DFT results

| formula | symmetry | method | wavenumber of the lowest-lying optical phonon at the Brillouin zone centre (negative if imaginary) [1/cm] |
|---|---|---|---|
| CaZn5O6 | P3m1 | DFT-r2SCAN | 27.77 |
| strontium calcium tin oxide SrCaSn$_{2}$O$_{6}$ | I$\bar{4}$2m, no. 121 | DFT (LDA) | -145.8 |